Simulation summary

- trigonal Cd3N2 (space group P-3m1): PBEsol theoretical band gap 0.00 eV
- tetragonal LiCuHgSiS4 (space group I-4): PBEsol (remark: doubtful: two programs disagree under PBEsol) hole mass (harmonic mean over directions) 0.742 m_e
- CdZn4Se4Te (space group R3m), +2% biaxial strain in the (0001) plane, other dimensions held: PET-OMat-S (machine-learned potential) energy relative to the unstrained cell 6.568 meV/atom, mean in-plane stress, positive in tension 1.958 GPa
- monoclinic Sc2In2Al3Sb7 (space group Cm): r²SCAN density 5.788 g/cm³, mean distance to the nearest neighbour 2.869 Å, lattice constant a 13.10 Å, lattice constant b 5.898 Å, lattice constant c 9.413 Å, β of the conventional cell 98.69 °
- C11H7N (space group P21), +2.25% biaxial strain in the (001) plane, other dimensions held: r2SCAN+D3(BJ) mean electron mass 3.49 m_e
- orthorhombic CSe2 (space group Pbcn), pressure: 6 GPa: EV93 (remark: doubtful) mean electron mass 0.62 m_e
- monoclinic ordered CsK0.5Rb0.5Te3 (space group Cm): r²SCAN bulk modulus 13 GPa
- tetragonal Rb2MoOCl5 (space group I4mm): PBEsol hole mass (harmonic mean over directions) 2.145 m_e, largest spin moment on one atom 0.807 μB